Calculated properties

* Pd8AuIn2 in C2/m, no. 12, (001) face, 18.1 Å thick film: DFT (r2SCAN) WF 4.47 eV
* ordered Mg0.75Zn0.25Au in P4/mmm, no. 123, (110) face, 4.6 Å thick film: vdW-DF2 WF 4.37 eV
* Sc3Pt2In in P4/mmm, no. 123, (101) face, 9.4 Å thick film: r2SCAN+SOC WF 3.84 eV
* La2AlSi in Amm2, no. 38, (010) face, 6.7 Å thick film: DFT (r2SCAN) WF 3.21 eV